Simulation summary

When the dilute limit of Ni doping in C40 NbSi2 is calculated with r2SCAN (remark: it replaces Si), the dissolution enthalpy under solute-saturated conditions is 1.80 eV and the solute-induced volume change is 0.1 Å³ per solute atom.

When a (110)-oriented surface of Ba4P2O (space group Cmce, no. 64) (terminated by a half layer of O, with P beneath) is calculated with r2SCAN+rVV10, the surface formation energy is 0.66 J/m².

We ran r2SCAN with HSE06 band edges on F on O's site in spinel ZnGa2O4 (space group Fd-3m) and found that its (0/+1) thermodynamic transition level above the valence band edge is 4.37 eV and its (0/+1) thermodynamic transition level below the conduction band edge is 0.03 eV.

We ran r2SCAN on a (110)-oriented surface of Ba3Sn5 (space group Cmcm, no. 63) (Sn-terminated, with Sn and 2 Ba beneath) and found that its isotropic part of the surface stress tensor (positive for tension) is 0.0 N/m.